{"formula": "MoCl3 + CH3Cl abstraction channel of the gas-phase MoCl4 + CH3 reaction", "xc": "PBE0-D3(BJ)//ωB97X-D3(BJ)", "remark": "the same calculation in ωB97M-V missed its lab check on transition metals' reaction enthalpies", "Δ_rH(298 K) [kJ/mol]": -16.4}